First-principles data

* gas-phase oxidative-addition TS for Pt(CH3)2 + HF → PtH(CH3)2F, along the singlet reaction coordinate: ωB97X-D3(BJ) length of the breaking F–H bond 1.44 Å, Mayer bond order (MBO) of the F–H bond being broken 0.24, r_Pt–F (forming bond) 2.12 Å, Mayer bond order (MBO) of the Pt–F bond being formed 0.40, r_Pt–H (forming bond) 1.56 Å, Mayer bond order (MBO) of the Pt–H bond being formed 0.74
* reaction Cu(hfac)(cod)* → Cu(hfac)* + cod* on Al-terminated θ-CuAl2(001) precovered with 3.8 C2H5 per nm², 1.83 nm² cell, cod: 1,5-cyclooctadiene, hfac: hexafluoroacetylacetonate: r2SCAN+rVV10//rev-vdW-DF2 (remark: the same calculation in rev-vdW-DF2 missed its lab check on clean surfaces' barriers; the surface itself rearranges; the layer rearranges into a higher form than its reference, and a lower one may exist; it binds differently on the clean surface; further bonds break past the saddle) transition-state destabilization relative to the clean surface, both energies referenced to the gas (positive = less stable) 0.22 eV
* gaseous Y(MeCp)2, name: bis(methylcyclopentadienyl)yttrium: binary-encounter-Bethe (BEB) theory on G0W0 levels//ωB97X-D3(BJ) (remark: not checked against measurements) maximum total electron-impact ionization cross section 36.4 Å², position of the maximum in the electron ionisation cross-section 67 eV
* CdSe in F-43m, No. 216, (100) cleavage, interlayer spacing 1.53 Å at the cut, Se termination on one face and Cd on the other: r2SCAN meta-GGA (remark: not checked against measurements; may depend on the slab's thickness) relaxed cleavage energy (sum over both faces, 1×1 cell) 2.81 J/m^2, unrelaxed work of separation (both surfaces combined) 2.90 J/m^2, unrelaxed cleavage energy per broken bond 1.70 eV
* amorphous HfO2 with a surface OH density of 6.7 nm⁻², those unreacted O-H bonds that were held in place (4 per cell) around the step O-H* + HfCl4 → O-HfCl3* + HCl, 1.2 nm² surface cell: finite-field PBEsol (remark: not checked against measurements; one small patch, and a learned potential made the glass; the product may have lower forms; each bond is taken as a local mode) integrated molar absorption coefficient summed over their IR stretching bands (after the step, field normal to the surface) 360 km/mol
* amorphous InGaZnO4 with a surface OH density of 6.9 nm⁻², band of the torsion of OH bonded to Sn (one mode per cell) at the reacting site after the step O-SnMe3* + H2O → O-SnMe2(OH)* + CH4 (earlier: SnMe4 binds at O-H and loses Me as CH4), 1.2 nm² surface cell: r2SCAN+rVV10 (remark: such values missed their lab check in r2SCAN+rVV10; one small patch, and a learned potential made the glass; the product may have lower forms; less sure, as it couples to atoms that were held) harm. freq. 716 cm⁻¹, harmonic freq. (deuterated, H → D) 517 cm⁻¹
* β-SiC, C-site Mg, +1 charge state, spin 1/2, Mg relaxed to an interstitial-like position next to its vacated site, excluding scattering by free carriers: r2SCAN + T-matrix and Boltzmann transport (remark: this method missed its lab check on dopants that give free carriers; the defect's scattering is probably a little low; leaves out scattering by the defect's spin or reorientation; may not be converged in the phonon mesh; rough, as its electronic state depends on the k-points) phononic thermal conductivity at 300 K with 1 × 10¹⁷ defects per cubic centimeter 501 W/m·K, κ_ph (T = 300 K, n_def = 1 × 10¹⁸ cm⁻³) 469 W/m·K, κ_L at 300 K with 1 × 10¹⁹ defects/cm³ 334 W/m·K, lattice thermal conductivity (LTC) with 1 × 10^20 defects/cm^3 at T = 300 K 147 W/m·K
* As dangling bond (backed by one Al, one Ga and one In) with added S near the interface of Al2O3 on As-terminated In0.5Ga0.5As(001), site in In0.5Ga0.5As, distance to interface 2 = 0.8 Å, lower (001) face with As termination, next to Al2O3: HISS (remark: one site in one model; the defect moves or rebonds away from this site; the site was built around H, so may be tight; a lower structure may be missing; the passivant also bonds to other atoms; a nearby site is lower; a lower state of another sort isn't counted; not checked against measurements) passivation reaction energy (negative if exothermic) exchanging atoms with orthorhombic S8 (Fermi level at mid-gap of In0.5Ga0.5As) -0.66 eV, passivation reaction energy (negative if exothermic) from H2S, releasing H2 (Fermi level at mid-gap of In0.5Ga0.5As) -0.16 eV
* alpha-Al2O3 in R-3c, interstitial Ni, neutral, 1e20 defects/cm³, 300 K, relaxation-time approximation: HSE06 (partly with r2SCAN force constants) + T-matrix and Boltzmann transport (remark: the same calculation in r2SCAN missed its lab check) ν at 50% cumulative κ_L 5.2 THz, phonon mean-free-path threshold below which 50% of heat conduction occurs 28 nm
* diamond-cubic Ge in Fd-3m, No. 227, substitutional P atom adjacent to a substitutional As atom, spin-polarized, total moment 1 μB at charge state +1 and 0 μB at charge state 0, not the lowest-energy structure but a metastable one at charge state 0: r2SCAN meta-GGA (remark: the pair isn't bound at some charges) configuration coordinate displacement ΔQ for the +1/0 transition 2.11 amu^½ Å, max. atomic displacement, +1/0 0.21 Å
* short-circuited RuO2(101)/AlN(0001)/RuO2(101) capacitor with a wurtzite film and O-terminated electrodes, 8 cation planes thick, rutile RuO2 strained to fit the film, single domain, polarized from bottom to top, with one N moved from the film's outermost layer into the electrode at the bottom interface, one per 50 Å², neutral cell, planes counted from the interface that the polarization points away from: r2SCAN+rVV10 (remark: not checked against measurements; an electrode reconstructed; the vacancy moved or changed its form; the defect may be spread over several sites) g(E_F) for cation layer 7 0.0015 per eV per cation, g(E_F) for cation layer 8 0.013 per eV per cation
* (110)-oriented MgF2 surface, ligand transfer F* + AlCl3 → Cl* + AlFCl2, which hands Cl to a top Mg atom (originally bonded to 5 F), 1.58 nm² supercell: r2SCAN+rVV10 (remark: not checked against measurements; the ligand ends on another atom) reaction energy at infinite separation of both reactants and products 0.12 eV
* bare (10-10) surface of GaN, band of the rock of CH3 bonded to N (mixed with the antisymmetric deformation of CH3 bonded to N; the highest in wavenumber of 3 such; 4 modes per cell) at the reacting site after the step Hf(NMe2)4 → Hf(NMe2)3* + NMe2*, 1.0 nm² surface cell: DFT (PBEsol) (remark: the product may have lower forms) intensity-weighted mean harmonic frequency 1218 cm⁻¹
* RuTi in Pm-3m, Na migration by the vacancy mechanism, on Ti's site, paired with a vacancy of Ti: PBEsol on r2SCAN geometries (remark: not checked against measurements; an upper bound; activation energies built on it missed their lab check) migration energy for three-dimensional diffusion 2.56 eV, highest saddle-point energy for solute jumps, relative to the most stable solute–vacancy pair 1.44 eV
* chd adsorbed on Al/Ru-terminated RuAl(110), chd: 1,3-cyclohexadiene: r2SCAN+rVV10//rev-vdW-DF2 (remark: the same calculation in rev-vdW-DF2 missed its lab check on binding energies; the slab's lower magnetic state isn't used) harmonic-oscillator adsorption free energy at 10 Pa, 200 °C -0.97 eV, harmonic-oscillator adsorption free energy at 10 Pa, 300 °C -0.69 eV, harmonic-oscillator adsorption free energy at 10 Pa, 400 °C -0.42 eV
* Zn segregated at the Σ9 (114)[1-10] symmetric tilt grain boundary in fcc Ir, A = 1.25 nm² per solute: r2SCAN meta-GGA (remark: not checked against measurements; the parted cell's thin grains changed as it relaxed) solute energy at the fracture surface, left in place after cleavage, relative to substitutional solution in bulk Ir (negative = segregates) -1.06 eV